Q: What does r2SCAN+rVV10 give for the reaction Nb-O + HBr → Nb-Br + H-O of one molecule with one Nb-O bond in glassy Nb2O5 (one 2.15 Å bond screened for low product energy, nearest neighbours 6 O for the attacked Nb and 3 Nb for the leaving O, whose remaining bonds lie 100° and 103° from this one) (remark: this method missed its lab check on reaction energies; a learned potential made the glass; other bonds change too; the search is unsure in glasses with a metal; the molecule splits at another bond first; the attacked bond doesn't fully break)?
A: The ΔEr with respect to the isolated gas molecule and the empty glass host (exothermic if < 0) is -0.81 eV.

Task: estimate the r2SCAN+rVV10//rev-vdW-DF2 result for HCOOH* → HCO* + OH* on (CH3)3CN/Mo(321) ((CH3)3CN precoverage = 3.0 nm⁻²) (cell cross-section 1.67 nm^2) (remark: not checked against measurements; the layer rearranges into a lower form than its reference; the layer has a lower arrangement that the search missed; the search may have missed a lower arrangement of the layer).
Answer: energy of reaction with all species adsorbed separately -2.00 eV

Task: estimate the r2SCAN+rVV10//rev-vdW-DF2 result for HCOOH* → HCO* + OH* on C2H5/Ru(10-15) (C2H5 precoverage = 5.9 nm⁻²) (cell cross-section 1.35 nm^2) (remark: not checked against measurements; the layer rearranges into a higher form than its reference, and a lower one may exist; the layer rearranges into a lower form than its reference; the layer has a lower arrangement that the search missed; the search may have missed a lower arrangement of the layer).
Answer: energy of reaction with all species adsorbed separately -0.82 eV

Q: What does RPBE//rev-vdW-DF2 give for the reaction Co(tmeda)Cl2* + SiH3* → Co(tmeda)Cl* + SiH3Cl* on Si-terminated CoSi2(111) (tmeda: tetramethylethylenediamine) (remark: this method puts whole depositions too far uphill)?
A: The energy of reaction with all species adsorbed separately is 0.05 eV.

Q: What does HSE06-D3(BJ)//r2SCAN+rVV10 with a ωB97M-V cluster correction give for the etch step (*Ge)GeH3 + H(g) → *Ge• + GeH4(g) (H• breaking the last Ge-Ge back bond) on Ge(111), with one H on each top Ge atom (1.25 nm² cell) (remark: not checked against measurements)?
A: The reaction energy ΔE = E(separated products) − E(separated reactants) is -0.97 eV, the final-state energy before desorption, relative to the separated reactants is -1.21 eV and the product desorption energy is 0.24 eV.

Q: What does RPBE//rev-vdW-DF2 give for the reaction CHCCHCHCO* → CHCHCCH* + CO* on Ir(100) (remark: not checked against measurements)?
A: The energy of reaction with all species adsorbed separately is -0.98 eV.

Task: estimate the rev-vdW-DF2 result for the reaction AlH(CH3)2* → AlH(CH3)* + CH3* on Al-terminated θ-CuAl2(001) precovered with 3.8 (Cp) per nm² (1.83 nm² cell) (remark: this method puts whole depositions too far uphill; the surface itself rearranges; an adsorbed state may be short-lived; the search may have missed a lower arrangement of the layer).
Answer: energy of reaction with all species adsorbed separately 0.90 eV

Task: estimate the rev-vdW-DF2//r2SCAN+rVV10 result for the reaction F* + H* → HF(g) (recombinative desorption) at two neighbouring top atoms (Si-F and Si-H) on hydrogen-passivated silicon (111) surface outside the reaction site (periodic surface cell, 1.15 nm²) (remark: not checked against measurements).
Answer: reaction energy to the separated products 3.27 eV

Task: estimate the PBE0-D3(BJ) on r2SCAN+rVV10 geometries result for the reaction C=C + HCl → C(Cl)-CH of one molecule with one C=C bond in hydrogenated amorphous carbon (a-C:H) with 36% H (modelled as C96H54) (at one 1.34 Å bond picked for a low transition state, with the attacked C bonded to 3 C, and the double bond's other C to 1 H and 2 C at angles of 119° and 126° to the bond) (remark: the same calculation in r2SCAN+rVV10 missed its lab check on reaction energies; the glass is a bond-switching model).
Answer: ΔEr with respect to the isolated gas molecule and the empty glass host (exothermic if < 0) -0.51 eV

Q: What does rev-vdW-DF2//r2SCAN+rVV10 give for the etch step SF4(g) → F (on 1 Ni) + SF3 (on 2 Ni and 1 O), with the surface's Ni-O parted (SF4 breaking its S-F bond) on clean (100) surface of NiO (1.38 nm^2 surface supercell) (remark: not checked against measurements; no Hubbard U)?
A: The E(product) − E(separated reactants) is -0.69 eV.

Task: estimate the RPBE//rev-vdW-DF2 result for the reaction HCO* → CH* + O* on Al/Ru-terminated RuAl(110) (remark: not checked against measurements).
Answer: energy of reaction with all species adsorbed separately -0.74 eV

Task: estimate the rev-vdW-DF2 result for the elementary step NH* + O* → OH* + N* on Ti5Si3(0001) with mixed Si/Ti termination (remark: not checked against measurements; the program warned about an electronic state; an adsorbed atom has sunk below the surface).
Answer: energy of reaction with all species adsorbed separately -0.34 eV

Q: What does HSE06-D3(BJ)//r2SCAN+rVV10 give for the ligand transfer F* + Al(CH3)3 → CH3* + AlF(CH3)2, which hands CH3 to the added Al atom (originally bonded to 5 F; already with 2 CH3 in place of as many F) on defective α-AlF3(01-12) surface with one AlF3 added as an ad-unit (1.92 nm^2 surface supercell) (remark: not checked against measurements; other bonds change too; the product has a lower form)?
A: The reaction energy ΔE = E(separated products) − E(separated reactants) is 1.34 eV and the product desorption energy is 2.41 eV.

Task: estimate the rev-vdW-DF2//r2SCAN+rVV10 result for the etch step *Co + *F → CoF(g) (the Co is an adatom, and takes F from the terrace) on Co(0001) with 1.2×10¹⁴ cm⁻² F adsorbed on the terrace (0.84 nm^2 surface supercell) (remark: not checked against measurements).
Answer: reaction energy to the adsorbed products, before desorption 0.00 eV

Task: estimate the ωB97M-V//r2SCAN+rVV10 result for the etch step *HfF4 + HCl(g) → *HfF4-Cl + H (on 1 O), where Cl is shared with Hf (HCl splitting its H-Cl bond) on amorphous HfO2 film surface carrying 6.7 fluorine atoms per nm² (Hf site with initial d(Hf–O) = 1.96, 2.03, 2.03 Å and d(Hf–F) = 2.16, 2.18, 2.25, 2.43 Å, 1.19 nm² supercell) (remark: not checked against measurements; one patch of a glass that a learned potential made; one site of one small amorphous model; other bonds change too; the product isn't quite the equation's; the surface is metastable, as it has a lower form).
Answer: E(product) − E(separated reactants) -1.17 eV

Task: estimate the rev-vdW-DF2 result for the elementary step *SiBr3 → *SiBr2 + *Br on tetragonal-phase MoSi2(110) with mixed Mo/Si termination (remark: not checked against measurements).
Answer: energy of reaction with all species adsorbed separately -0.41 eV

Q: What does rev-vdW-DF2 give for the reaction Rh(CH3C(O)CHC(CH2)O)(C2H4)2* → Rh(C2H4)2* + CH3C(O)CHC(CH2)O* on Rh(100) (remark: this method puts whole depositions too far uphill)?
A: The energy of reaction with all species adsorbed separately is -0.67 eV.

Task: estimate the r2SCAN+rVV10//rev-vdW-DF2 result for the surface reaction SiF3N(CH3)2* → N(CH3)2* + SiF3* on the Si termination of HfSi(210) indexed with b < c < a (remark: not checked against measurements).
Answer: energy of reaction with all species adsorbed separately -0.07 eV

Task: estimate the RPBE//rev-vdW-DF2 result for the reaction Ni(tmeda)Cl2* + O* → Ni(CH3N(CH3)CH2CHN(CH3)CH3)Cl2* + OH* on Ni(111) (tmeda: tetramethylethylenediamine) (remark: this method puts whole depositions too far uphill).
Answer: energy of reaction with all species adsorbed separately 0.16 eV

Q: What does RPBE//r2SCAN+rVV10 give for the ligand transfer F* + HBr → Br* + HF, which hands Br to a top Sc atom (originally bonded to 5 F) on ScF3(100) (5-fold-coordinated site) (1.62 nm^2 surface supercell) (remark: not checked against measurements)?
A: The reaction energy ΔE = E(separated products) − E(separated reactants) is 0.28 eV, the final-state energy before desorption, relative to the separated reactants is 0.37 eV and the product desorption energy is -0.09 eV.

Q: What does optB88-vdW//rev-vdW-DF2 give for the dissociation of adsorbed Mo(PF3)4 into adsorbed Mo(PF3)3 and PF3 on the Si-terminated Mo5Si3(110) surface (remark: this method puts whole depositions too far uphill)?
A: The energy of reaction with all species adsorbed separately is -0.86 eV.

Task: estimate the rev-vdW-DF2//r2SCAN+rVV10 result for the reaction O-H* + O-Hf(C5H5)(NMe2)2* → (O)2Hf(C5H5)(NMe2)* + HNMe2 (later ligand exchange; following O-H* + HfCp(NMe2)3 → O-Hf(C5H5)(NMe2)2* + HNMe2; the grafted Hf is bonded to one O of the surface) on amorphous Ta2O5 with 4.7 × 10¹⁴ OH groups/cm² (slab area 1.27 nm² per cell) (remark: not checked against measurements; one patch of a glass that a learned potential made; the starting surface has a lower form).
Answer: reaction energy to the separated products 0.25 eV, ΔEr (to separated products, best site found) -0.04 eV, reaction energy to the adsorbed products, before desorption -0.73 eV and desorption energy of the gas-phase product 0.98 eV

Q: What does rev-vdW-DF2 on r2SCAN+rVV10 geometries give for the reaction Si-O + HBr → Si-Br + H-O of one molecule with one Si-O bond in glassy MgSiO3 (for a representative 1.73 Å bond between the Si under attack (bound to 4 O) and the leaving-group O (bound to 2 Si and 1 Mg, at 120° and 132° to the bond)) (remark: the same calculation in r2SCAN+rVV10 missed its lab check on reaction energies; a learned potential made the glass; other bonds change too; the search is unsure in glasses with a metal; the molecule falls apart with no barrier)?
A: The ΔEr with respect to the isolated gas molecule and the empty glass host (exothermic if < 0) is 1.65 eV.

Task: estimate the rev-vdW-DF2 result for Si3H8(a) → SiH3SiHSiH3(a) + H(a) on Si-terminated Mo3Si(110) predosed to a coverage of 8.9 Cl atoms/nm² (cell cross-section 1.35 nm^2) (remark: not checked against measurements; the layer rearranges into a higher form than its reference, and a lower one may exist).
Answer: energy of reaction with all species adsorbed separately 0.34 eV

Q: What does PBE0-D3(BJ) on r2SCAN+rVV10 geometries give for the reaction Si-O + H2O → Si-OH + H-O of one molecule with one Si-O bond in glassy TiSi2O6 (avg. over 3 typical bond sites) (remark: the same calculation in r2SCAN+rVV10 missed its lab check on reaction energies; a learned potential made the glass; the search is unsure in glasses with a metal; at some sites the attacked bond doesn't fully break)?
A: The ΔEr with respect to the isolated gas molecule and the empty glass host (exothermic if < 0) is 0.21 eV.

Task: estimate the RPBE//rev-vdW-DF2 result for the reaction HfCp2* → Hf(Cp)* + (Cp)* on Hf/N-terminated HfN(100) (remark: this method puts whole depositions too far uphill).
Answer: energy of reaction with all species adsorbed separately -0.15 eV

Task: estimate the r2SCAN+rVV10//rev-vdW-DF2 result for the reaction CH3C(CH3)NC(CH3)NCH(CH2)CH2* → CH3C(CH2)NC(CH3)NCH(CH2)CH2* + H* on Al-terminated NiAl(100) (remark: not checked against measurements).
Answer: energy of reaction with all species adsorbed separately -0.33 eV

Task: estimate the rev-vdW-DF2//r2SCAN+rVV10 result for the reaction GeCl3* + H* → GeCl2* + HCl(g) (elimination from an adsorbed fragment; the group's Cl leaves with the other site's H) at neighbouring atoms of two dimers in one row (Ge-GeCl3 and Ge-H) on otherwise hydrogen-covered, 2×1-reconstructed (001) surface of silicon (slab area 2.36 nm² per cell) (remark: not checked against measurements; the path's product lies well above the lowest).
Answer: reaction energy to the separated products 2.07 eV, reaction energy to the adsorbed products, before desorption 1.86 eV and desorption energy of the gas-phase product 0.20 eV

Task: estimate the r2SCAN+rVV10//rev-vdW-DF2 result for the dissociation of adsorbed CH3NCCH2 into adsorbed CH3N and CH2C on the Al-terminated Ni2Al3(10-11) surface (remark: not checked against measurements).
Answer: energy of reaction with all species adsorbed separately -0.70 eV

Q: What does r2SCAN+rVV10 give for the etch step *PH2 + *PH → *P + PH3(g) (PH3 forming from PH2 and a neighbouring PH; once the site has reacted with 3 HBr) on bare GaP(110) slab (supercell cross-section 1.25 nm²) (remark: not checked against measurements; the initial surface may have a lower form; the product's form varies between like surfaces)?
A: The ΔE_rxn (to separated products) is 2.20 eV and the reaction energy to the adsorbed products, before desorption is 1.19 eV.

Q: What does RPBE//rev-vdW-DF2 give for the reaction Ni(CH3N(CH3)CH2CHN(CH3)CH3)* → Ni* + CH3N(CH3)CH2CHN(CH3)CH3* on Ni/Si-terminated NiSi(010) (axes b < a < c) (remark: this method puts whole depositions too far uphill)?
A: The energy of reaction with all species adsorbed separately is 0.18 eV.

Q: What does r2SCAN+rVV10//rev-vdW-DF2 give for the reaction AlH(dmap)* → AlH* + dmap* on Al/Cu-terminated η2-CuAl(001) (axes b < c < a) (dmap: 1-dimethylamino-2-propoxide) (remark: this method puts whole depositions too far uphill)?
A: The energy of reaction with all species adsorbed separately is 0.62 eV.